clean Si(001) 2×1, reaction C2H4(g) → C2H4* (addition to dangling bonds; one C atom bonds to each site) at neighbouring atoms of two dimers in one row (bare Ge and bare Ge), periodic surface cell, 2.36 nm² / RPBE//r2SCAN+rVV10 (remark: r2SCAN+rVV10 missed its lab check on barriers; a state with two lone dangling bonds may have a lower, spin-polarized form) / E_a from the adsorbed state 0.17 eV / E_TS relative to separated reactants 0.11 eV / barrier for the reverse reaction 0.53 eV
H-covered Si(001)-2×1, strained by +1.5% in its plane, reaction H* + H* → H2(g) (recombinative desorption; both atoms leave one Si atom) with both atoms from the first of two neighbouring top atoms that aren't dimerised (SiH-H and SiH-H), 2.44 nm² cell / ωB97M-V//r2SCAN+rVV10 with a CCSD(T) cluster correction (remark: r2SCAN+rVV10 missed its lab check on barriers) / ΔE‡ 2.10 eV / reverse barrier height with respect to the products in their adsorbed state -0.02 eV